a-In–Ga–Zn–O with cation ratio In:Ga:Zn = 2:1:1, Zn atom (neighbours O at 1.90, 1.92 and 2.15 Å; H at 1.70 Å; nearest metal In at 2.88 Å; 1.7 Å from the defect) at an O vacancy holding one H (charge -1; as H on metal; the missing O was bonded to 3 In and 1 Zn; nearest metals Zn at 1.7 Å, In at 1.9 Å, In at 2.0 Å, In at 2.4 Å and Ga at 3.7 Å) by r2SCAN meta-GGA (remark: not checked against measurements; a learned potential made the glass; it may ionize in a larger cell; metals trap two of the electrons, and in HSE06 such forms are almost never as stable as charge +1; without the cell's charged background, about 0.2 eV higher per unit of positive charge; with the core hole its sign may differ) => initial-state Zn 1s binding-energy shift (relative to its element's mean in the defect-free film) 0.70 eV, initial-state Zn 1s binding-energy shift (relative to the same atom without the defect) 0.80 eV
the reaction RhCl(CO)2* → Rh(CO)2* + Cl* on Si-terminated MnP-type RhSi(011) (axes b < a < c) precovered with 20.2 Rh per nm², 1.58 nm² cell by RPBE//rev-vdW-DF2 (remark: the surface itself rearranges; an adsorbed state may be short-lived; it may split as it lands) => activation barrier from the adsorbed reactant 0.21 eV
1T-HfS2 in P-3m1, interstitial K by HSE06 hybrid DFT => distance from the K atom to its nearest neighbour, S (charge +1) 2.76 Å
interface-adjacent O vacancy for o-HfO2(100) on a-SiO2, 0.3 Å into the orthorhombic HfO2 from interface 1 by r2SCAN meta-GGA (remark: one site in one model; the same calculation in HSE06 missed its lab check) => transition level above valence band of orthorhombic HfO2 (0/-1) 4.18 eV, transition level above valence band of orthorhombic HfO2 (-1/-2) 4.34 eV
amorphous In-Zn oxide (In:Zn = 1:3), O atom (bonded to 1 In and 4 Zn; to 1 In and 3 Zn without the defect; 3.74 Å from the defect) at an O vacancy holding one H (charge -1; as H on metal; the missing O was bonded to 1 In and 3 Zn; nearest metals Zn at 1.9 Å, Zn at 2.1 Å, Zn at 2.1 Å, In at 2.2 Å and Zn at 3.1 Å) by HSE06 on r2SCAN geometries (remark: such values missed their lab check; a learned potential made the glass; it may ionize in a larger cell; metals trap two of the electrons, and in HSE06 such forms are almost never as stable as charge +1; the sign means little, as η is near 1) => quadrupole coupling C_Q of ¹⁷O -1.49 MHz
Si–Ge bond cleavage in SiH2(GeH3)-GeH3 (a cluster model of SiGe) by aqueous F⁻ in the presence of NH4⁺, 3 further explicit waters, etchant at 1 mol/L, its parts already together, associative path by r2SCAN-D4/SMD//B3LYP-D4 (remark: this method missed its lab check; ωB97M-V's barriers for Ge and SiGe are far above those from measured etch rates) => Gibbs energy barrier at 25 °C (largest rise from the reactants or any minimum reached first) 83.9 kJ/mol, log10 of the Eyring rate per bond in s⁻¹ (25 °C, 1 mol/L of preassociated etchant) -1.9
2H-molybdenum disulphide, niobium substitutional on molybdenum, 2H polytype, at the measured lattice, charge -1, atom: S with 2 Mo at 2.41 Å and 1 Nb at 2.44 Å, 2.4 Å from the defect by HSE06 ΔSCF on r2SCAN geometries (remark: such values missed their lab check, which had only other elements) => core-level S 2p binding-energy shift (relative to the perfect crystal) -0.69 eV
a single Cu adatom at a B step (with a triangular microfacet), with Bi in every second site of its edge, of Cu(111) by RPBE (remark: the same calculation in r2SCAN+rVV10 missed its lab check on barriers; the adatom is metastable, as it's lower once it enters or rearranges the surface; it may sink or react before it hops; the added element's arrangement is assumed) => barrier for descending the step by a hop, from its upper edge 0.771 eV, Ehrlich-Schwoebel barrier by a hop (descent saddle less terrace saddle) 0.705 eV